- H interstitial (H_i) near the interface, m-ZrO₂(001) on a-SiO₂, on the a-SiO₂ side, 6.8 Å from interface 2, bonds: 1 O at charge +1, 1 Si at charge -1: HISS (remark: one site in one model; its depth differs with its charge; the same calculation in HSE06 missed its lab check) Et − EV (+1/-1, m-ZrO₂) 5.00 eV